DFT results

Sb2Te3, two-dimensional crystal, -2% in-plane biaxial strain by PET-OMat-S (machine-learned potential) → strain energy 5.434 meV/atom, average in-plane stress (tensile positive) -1.344 N/m
orthorhombic Ge2SnSe2Te in No. 44, sheared by +4.5% between the [001] and [100] axes by PBEsol → strain energy 7.947 meV/atom, τ 2.388 GPa
tetragonal SnTiBa2O6 in No. 123, (110) plane strained biaxially by +1% by PBEsol → strain energy 2.390 meV/atom, average in-plane normal stress (+ tensile, − compressive) 3.122 GPa
η2-AlCu in C2/m, +1.6% biaxial strain in the (100) plane by EAM (force field) → strain energy 4.684 meV/atom, average in-plane normal stress (+ tensile, − compressive) 3.237 GPa
rhombohedral GaIn2ScO6 in No. 146, +1.5% (0001) biaxial strain, out-of-plane dimension fixed by MACE-MPA-0 (machine-learned potential) → strain energy 6.666 meV/atom, average in-plane normal stress (+ tensile, − compressive) 5.750 GPa
WSSe, sheet, -1% biaxial strain in its plane by PBE → strain energy 3.353 meV/atom, average in-plane stress (tensile positive) -1.658 N/m
hexagonal Mo3NbN4 in No. 187, +1% (0001) biaxial strain, out-of-plane dimension fixed by PET-OMat-S (machine-learned potential) → strain energy 4.418 meV/atom, average in-plane normal stress (+ tensile, − compressive) 6.667 GPa
orthorhombic Zn3Ag3Ge2 in No. 25, (001) plane strained biaxially by +1.6% by PET-OMAD-S (machine-learned potential) → strain energy 2.280 meV/atom, average in-plane normal stress (+ tensile, − compressive) 1.404 GPa
orthorhombic SnPbSTe in No. 25, (001) plane strained biaxially by +0.5% by PBE → strain energy 0.391 meV/atom, average in-plane normal stress (+ tensile, − compressive) 0.375 GPa
GaIn2Se2S, two-dimensional crystal, uniaxially strained by -0.75% along a shortest lattice vector by PBEsol → strain energy 0.367 meV/atom, 2D uniaxial stress σ (positive in tension) -0.440 N/m
Ni2PAs in Amm2, +4.5% uniaxial strain along [010], other dimensions held by PET-OMat-S (machine-learned potential) → strain energy 16.88 meV/atom, uniaxial stress σ (positive in tension) 8.665 GPa
buetschliite (CaK2C2O6), (0001) plane strained biaxially by -1.5% by PBE → strain energy 2.752 meV/atom, average in-plane normal stress (+ tensile, − compressive) -1.868 GPa
trigonal Mo2SSe2Te in No. 156, +1.6% (0001) biaxial strain, out-of-plane dimension fixed by LDA → strain energy 6.672 meV/atom, average in-plane normal stress (+ tensile, − compressive) 3.544 GPa
PSe in P-3m1, +0.75% uniaxial strain along [11-20] by LDA → strain energy 0.387 meV/atom, uniaxial stress σ (positive in tension) 0.863 GPa
MnP-type FeAs, +1.5% (100) biaxial strain, out-of-plane dimension fixed by SevenNet-l3i5 (machine-learned potential) → strain energy 4.307 meV/atom, average in-plane normal stress (+ tensile, − compressive) 3.314 GPa
GeSiCSn in Pmn21, +2% uniaxial strain along [001] by MACE-MPA-0 (machine-learned potential) → strain energy 1.599 meV/atom, uniaxial stress σ (positive in tension) 1.395 GPa
SnO2, sheet, -1% uniaxial strain in its plane, at right angles to a shortest lattice vector by vdW-DF2 → strain energy 1.010 meV/atom, 2D uniaxial stress σ (positive in tension) -1.033 N/m
hexagonal AgLa3SiS7 in No. 173, (0001) plane strained biaxially by -1% by PBE → strain energy 1.556 meV/atom, average in-plane normal stress (+ tensile, − compressive) -1.012 GPa
bcc W, (110) plane strained biaxially by +0.75% by PET-MAD-S 1.6 (machine-learned potential) → strain energy 2.265 meV/atom, average in-plane normal stress (+ tensile, − compressive) 3.088 GPa
InGaO3 in R-3, -1.6% uniaxial strain along [1-100] by PBE → strain energy 2.099 meV/atom
orthorhombic Sn2GeSi in No. 25, +1.5% (001) biaxial strain, out-of-plane dimension fixed by GFN1-xTB (tight binding) → strain energy 5.715 meV/atom, average in-plane normal stress (+ tensile, − compressive) 2.125 GPa
tetragonal TiZrHf2O8 in No. 121, +1.6% axial strain along [100] at fixed cross-section by PET-OMAD-S (machine-learned potential) → strain energy 3.099 meV/atom, uniaxial stress σ (positive in tension) 5.743 GPa
L12 Al3Sc, (001) plane strained biaxially by -1.5% by PET-OMat-S (machine-learned potential) → strain energy 4.845 meV/atom, average in-plane normal stress (+ tensile, − compressive) -3.106 GPa
orthorhombic Ni3Co3Fe2 in No. 26, sheared by +1.8% between the [001] and [010] axes by MACE-MPA-0 (machine-learned potential) → strain energy 0.560 meV/atom, τ 0.891 GPa